Simulation summary

methylated amorphous SiO2 (a model of SiOCH), with 2.8 Si-CH3 and 1.4 OH per nm², carrying the product of C-H* + RuO4 → C-(RuO4·H)*, reaction RuO2(OH)(μ-O)* + H2 → (RuO2(OH)(μ-O)·H2)* (with its H-H bond parted), supercell area of 1.45 nm² by HSE06-D3(BJ)//r²SCAN+rVV10 (remark: not checked against measurements; a higher saddle may lie on the way; a spin crossing wasn't calculated; one patch of a glass that a learned potential made; the path was followed in a higher electronic state; the slab may have a lower form) => activation barrier (from the adsorbed state) 1.39 eV, transition-state energy (relative to the separated reactants) 1.30 eV
Si(111):H with one H per top Si, etch step H2O2(g) → OH (on its neighbour Si) + OH (on the site's own Si), with the surface's Si-Si (the named bond) parted, which frees SiF3(OH) (the first reaction of H2O2 near the Si-Si back bond of (*Si)SiF3; once the site has reacted with 2 HF), cell area 1.15 nm² by r²SCAN+rVV10 (remark: this method missed its lab check on barriers; another bond may react more easily) => activation barrier (from the adsorbed state) 0.71 eV, transition-state energy (relative to the separated reactants) 0.41 eV, reverse barrier 6.07 eV, overall barrier (largest rise from any state to a later one) 0.71 eV
clean Si(001)-2×1, reaction AsH2C(CH3)3(g) → AsHC(CH3)3* + H* (dissociative adsorption) at the two atoms of one dimer (bare Ge and bare Ge), 2.36 nm² cell by r²SCAN+rVV10 (remark: this method missed its lab check on barriers) => activation barrier (from the adsorbed state) 0.75 eV, transition-state energy (relative to the separated reactants) -0.66 eV, reverse barrier 1.30 eV
amorphous Si3N4 functionalized with NH2 (4.3/nm²) and NH (4.3/nm²), etch step (*N)3Si(NH2) + HF(g) + NH3(g) → (*N)2SiF(NH2) + *NH + NH3(g) (HF breaking the Si-N back bond, with NH3 as the proton's relay), surface Si with pre-reaction bonds to N of 1.72, 1.75, 1.77 and 1.77 Å, of which the 1.77 Å one breaks, lateral cell area 1.16 nm² by rev-vdW-DF2//r²SCAN+rVV10 (remark: r2SCAN+rVV10 missed its lab check on barriers; its edge-sharing tetrahedra may be unusually reactive; one patch of a glass that a learned potential made; one site of one small amorphous model; the surface is metastable, as it has a lower form) => activation barrier (from the adsorbed state) 1.92 eV, transition-state energy (relative to the separated reactants) 0.58 eV, reverse barrier (from the adsorbed products) 1.98 eV